Calculated properties

* gaseous LaH3: PBE0-D3(BJ) La-H bond distance, center to ligand 2.088 angstrom, IAO charge on the central La 1.02 e, central-atom La charge from Bader charge analysis 1.90 e